Calculated properties

## fully H-covered Si(110) surface (one terminal H per first-layer Si), cell's unreacted Si-H bonds (11, held in place) around the step Si-H* + HfCl4 → Si-HfCl3* + HCl, 1.3 nm² cell
PBEsol Born charges results
remark: not checked against measurements; the product may have lower forms; rough, from few k-points
summed infrared intensity of their stretches (after the step, field normal to the surface): 40 km/mol

## Q³ α-cristobalite SiO2(101) surface (4.9 SiOH nm⁻²), cell's unreacted O-H bonds (5, held in place) around the step O-HfCl3* + H2S → O-HfCl2(SH)* + HCl (earlier: HfCl4 binds at O-H and loses Cl as HCl), 1.6 nm² cell
PBEsol Born charges results
remark: not checked against measurements; the product may have lower forms; rough, from few k-points
summed infrared intensity of their stretches (after the step, field normal to the surface): 153 km/mol